Simulation summary

gas-phase reaction MnI3 → MnI2 + I / PBE0-D3(BJ) / d_reactant(Mn-I), leaving ligand: 2.623 Å / sum of Wiberg-Mayer bond orders to the leaving ligand: 0.45 / k_rel (relaxed force constant) of the bond undergoing dissociation: 71 N/m / net Bader charge on the leaving group in the reactant: -0.29 e / unrelaxed electronic dissociation energy: 137 kJ mol⁻¹